{"formula": "amorphous HfO2 with 6.7×10¹⁴ OH/cm²", "case": "inhibitor layer of pyridine (bound by pyridine → pyridine*), grafting density 0.8 molecules/nm², 1.19 nm² simulation cell", "xc": "r²SCAN+rVV10", "remark": "one patch of a glass that a learned potential made; this layer may not form", "mean surface-adsorbate N-Hf bond length [Å]": 2.51, "mean net Bader charge of the largest adsorbed fragment per molecule [e]": 0.04, "shift in the slab cell's dipole moment on inhibitor coverage, relative to the uninhibited surface (positive end towards vacuum counted as positive) [e Å]": 0.27}